{"compound": "CaIn3GeN5", "space_group": "C222_1", "method": "r²SCAN", "bulk modulus [GPa]": 131}
{"compound": "niobium vanadium oxide (Nb5V7O30)", "space_group": "Pm", "method": "r2SCAN+rVV10", "bulk modulus [GPa]": 127}
{"compound": "Mo9O23F8", "space_group": "Cm", "method": "r2SCAN+U+rVV10", "bulk modulus [GPa]": 56}
{"compound": "BiCu2SbS4", "space_group": "Cm", "method": "r2SCAN+rVV10", "bulk modulus [GPa]": 46}
{"compound": "Hf35TlSn3GeC28Sb10", "space_group": "R3", "method": "r²SCAN", "bulk modulus [GPa]": 53}
{"compound": "Zr4BC", "space_group": "Imma", "method": "r²SCAN", "bulk modulus [GPa]": 116}
{"compound": "Bi2MgO6", "space_group": "P-31m", "method": "r2SCAN+rVV10", "bulk modulus [GPa]": 57}
{"compound": "HfTa2Bi intermetallic", "space_group": "P4/nmm", "method": "r2SCAN+rVV10", "bulk modulus [GPa]": 79}